Calculated properties

| compound | symmetry | theory | result |
|---|---|---|---|
| ScNi2B2C | I4/mmm | PBEsol | Debye temperature from elastic wave velocities 572.7 K |
| Ti4CN | No. 119 | PBEsol+DMFT | maximum long-time d-shell magnetic moment in the paramagnetic phase 0.089 μ_B; instantaneous d-shell moment (maximum over sites) 1.573 μ_B; quasiparticle mass enhancement 1.190 |